First-principles data

With LAK, we obtain for a sheet of NaBiCl4 (+1% biaxial strain in its plane) an ionisation energy of 7.9 eV.
With LDA, we obtain for a nanosheet of AlBN2 an ionisation energy of 5.7 eV.